[HSE06, on the structure from r2SCAN+U] FeAl(BO3)2 (R-3): ε_inf = 3.64
[HSE06 hybrid DFT] In5Ta5O4(CN2)F20 (P4/nmm): ε_inf = 2.75, min ω_opt(Γ) = -84 cm-1, maximum phonon frequency ω_max at Γ (with NAC) = 2290 cm-1
[r2SCAN0] Rb2Ge4O9 (P63/m): ε_inf = 2.82, min ω_opt(Γ) = 56 cm-1, maximum phonon frequency ω_max at Γ (with NAC) = 1002 cm-1
[r2SCAN meta-GGA] Ba2YSb3Te8 (P21/m): ε_inf = 14.04
[HSE06 hybrid DFT] Ba2MgB3C3O9N3 (R3): ε_inf = 2.95, min ω_opt(Γ) = 84 cm-1, maximum phonon frequency ω_max at Γ (with NAC) = 1608 cm-1
[HSE06 hybrid DFT] AgIrS2 (silver iridium sulfide) (R3m): ε_inf = 9.86, min ω_opt(Γ) = -12 cm-1, maximum phonon frequency ω_max at Γ (with NAC) = 401 cm-1
[HSE06, on the structure from r2SCAN] MnTiO4 (Cmmm): ε_inf = 7.17
[r2SCAN meta-GGA] LuB3O6 (R3c): ε_inf = 2.89, min ω_opt(Γ) = -45 cm-1, maximum phonon frequency ω_max at Γ (with NAC) = 1527 cm-1
[r2SCAN meta-GGA] LaYTi2O5S2 (P4/nmm): ε_inf = 6.19, min ω_opt(Γ) = 38 cm-1, maximum phonon frequency ω_max at Γ (with NAC) = 1026 cm-1
[HSE06, on the structure from r2SCAN+U] CoTiTa2O8 (cobalt titanium tantalum oxide) (Immm): ε_inf = 5.16
[HSE06, on the structure from r2SCAN+U+rVV10] rhombohedral BiFeO3 (R3c): ε_inf = 6.43
[HSE06 hybrid DFT] Cs2Hf3O6(O2) (C2/m): ε_inf = 3.04, min ω_opt(Γ) = 42 cm-1, maximum phonon frequency ω_max at Γ (with NAC) = 954 cm-1
[r2SCAN meta-GGA] Ba8Hf7TiO24 (barium hafnium titanium oxide) (Pm-3m): ε_inf = 4.50, wavenumber of the softest optical phonon = -31 cm-1, maximum phonon frequency ω_max at Γ (with NAC) = 826 cm-1
[r2SCANh] LiHfO(AsO4) (Pnma): ε_inf = 3.22, min ω_opt(Γ) = -74 cm-1, maximum phonon frequency ω_max at Γ (with NAC) = 994 cm-1
[r2SCANh] CsGaHf2O6 (cesium gallium hafnium oxide) (Immm): ε_inf = 3.24, min ω_opt(Γ) = 16 cm-1, maximum phonon frequency ω_max at Γ (with NAC) = 727 cm-1
[HSE06 hybrid DFT] RbGdTi2O6 (rubidium gadolinium titanium oxide) (Cmc21): ε_inf = 4.36, min ω_opt(Γ) = 75 cm-1, maximum phonon frequency ω_max at Γ (with NAC) = 890 cm-1, mean wavenumber of the polar vibrational modes = 218 cm-1